Simulation summary

Calculations on rhombohedral perovskite KNbO3 (under an applied pressure of 4 GPa) with DFT (PBEsol) yield a lowest q = 0 optical phonon frequency ν_opt (minus sign if imaginary) of 164.3 cm^-1, a ⟨ε∞⟩ of 5.760 and an isotropically averaged refractive index n(λ → ∞) of 2.400. When KNbO3 (Amm2) at ambient pressure is measured, the electronic permittivity is 4.69 and the refractive index is 2.2 (single crystal, at 633 nm).

Calculations on ScAl3N4 in P-43m, No. 215 with DFT (PBE) yield a lowest q = 0 optical phonon frequency ν_opt (minus sign if imaginary) of 268.3 cm^-1 and a ⟨ε∞⟩ of 5.380.

Calculations on GeBiSbSe4 in I-4m2, No. 119 with MACE-MPA-0 (machine-learned potential) yield a lowest q = 0 optical phonon frequency ν_opt (minus sign if imaginary) of -120.8 cm^-1.

Calculations on osbornite (TiN) (-2.4% [111] uniaxial strain) with SevenNet-0 (machine-learned potential) yield a lowest q = 0 optical phonon frequency ν_opt (minus sign if imaginary) of 480.5 cm^-1.

With SevenNet-0 (machine-learned potential), we obtain for In2S2Te in I41md, No. 109 a lowest q = 0 optical phonon frequency ν_opt (minus sign if imaginary) of 30.30 cm^-1.

With PET-OMAD-S (machine-learned potential), we obtain for ZrTiSn2S8 in C2/m, No. 12 a lowest q = 0 optical phonon frequency ν_opt (minus sign if imaginary) of 33.22 cm^-1.

Calculations on Ga3AlN2P2 in Cmm2, No. 35 (+3.6% biaxial strain in (001), no Poisson relaxation) with MACE-MPA-0 (machine-learned potential) yield a lowest q = 0 optical phonon frequency ν_opt (minus sign if imaginary) of 102.0 cm^-1.

With r2SCAN+D3(BJ)-ATM, we obtain for WMoS3Se in P3m1, No. 156 (+2% (0001) biaxial strain) a lowest q = 0 optical phonon frequency ν_opt (minus sign if imaginary) of 24.21 cm^-1, a ⟨ε∞⟩ of 11.82 and an isotropically averaged refractive index n(λ → ∞) of 3.438.

With LAK, we obtain for CaCd2As2 in P-3m1, No. 164 (remark: doubtful: the result may have an error that comes from the set-up or the analysis) a lowest q = 0 optical phonon frequency ν_opt (minus sign if imaginary) of 59.19 cm^-1.

With MACE-MPA-0 (machine-learned potential), we obtain for SnCd3Zn2O6 in P3m1, No. 156 a lowest q = 0 optical phonon frequency ν_opt (minus sign if imaginary) of -32.00 cm^-1.

With DFT (PBEsol), we obtain for HgZnSTe in P3m1, No. 156 a lowest q = 0 optical phonon frequency ν_opt (minus sign if imaginary) of 30.64 cm^-1.

Calculations on AlN in P63/mmc (started as NiAs type) with DFT (PBE) yield a lowest q = 0 optical phonon frequency ν_opt (minus sign if imaginary) of 183.1 cm^-1, a ⟨ε∞⟩ of 5.325, an isotropically averaged refractive index n(λ → ∞) of 2.308 and a refractive index difference ne − no of 0.041. Measurements on AlN (P63mc) find an electronic permittivity of 4.6 and a refractive index of 2.15 (at 413.3 nm).

With DFT-LDA, we obtain for HgLaTe2 in R-3m, No. 166 a lowest q = 0 optical phonon frequency ν_opt (minus sign if imaginary) of 44.60 cm^-1.

With MACE-MPA-0 (machine-learned potential), we obtain for Pb2SnZrO6 in Fm-3m, No. 225 a lowest q = 0 optical phonon frequency ν_opt (minus sign if imaginary) of -166.4 cm^-1.

With MACE-MPA-0 (machine-learned potential), we obtain for WMoRu6 in P-6m2 a lowest q = 0 optical phonon frequency ν_opt (minus sign if imaginary) of 99.15 cm^-1.

Calculations on CuAu-ordered Ga2PAs in P-4m2, No. 115 with DFT (PBE) yield a lowest q = 0 optical phonon frequency ν_opt (minus sign if imaginary) of 88.69 cm^-1.

With DFT-LDA, we obtain for CuAlTe2 in P3m1, No. 156 a lowest q = 0 optical phonon frequency ν_opt (minus sign if imaginary) of 31.58 cm^-1.

Calculations on chalcopyrite AgGaSe2 in I-42d (-3.6% biaxial strain in the (001) plane) with CHGNet 0.3.0 (machine-learned potential) yield a lowest q = 0 optical phonon frequency ν_opt (minus sign if imaginary) of 20.30 cm^-1.

With DFT (PBE), we obtain for rocksalt HfC (-2.4% (001) biaxial strain) a lowest q = 0 optical phonon frequency ν_opt (minus sign if imaginary) of 387.1 cm^-1.

With DFT (PBEsol), we obtain for NaNbSe2 in P63/mmc, No. 194 (+2.4% biaxial strain in (0001), no Poisson relaxation) a lowest q = 0 optical phonon frequency ν_opt (minus sign if imaginary) of 36.21 cm^-1.

With r2SCAN meta-GGA, we obtain for cubic AlSb (+1% (001) biaxial strain) a lowest q = 0 optical phonon frequency ν_opt (minus sign if imaginary) of 310.6 cm^-1.

Calculations on hcp Cd (-4.5% (0001) biaxial strain) with PET-OMAD-S (machine-learned potential) yield a lowest q = 0 optical phonon frequency ν_opt (minus sign if imaginary) of 39.83 cm^-1.

Calculations on a 2D slab of InGaSe2 (in-plane εxx = εyy = +1%) with DFT (PBEsol) yield a lowest q = 0 optical phonon frequency ν_opt (minus sign if imaginary) of 44.33 cm^-1.

Calculations on ZnO in P42/mnm, No. 136 with DFT (PBE) yield a lowest q = 0 optical phonon frequency ν_opt (minus sign if imaginary) of 54.37 cm^-1.